Calculated properties

TASK gives an O vacancy near the interface of amorphous Al2O3 on ZnO(11-20) (5.5 Å into the ZnO from interface 1, at a site bonded to 4 Zn) (remark: one site in one model; shallow levels aren't counted) a stable charge state q at E<sub>F</sub> = E<sub>V</sub> (ZnO) of 2 e and a stable defect charge state at E<sub>F</sub> = E<sub>C</sub> of ZnO of 0.00 e.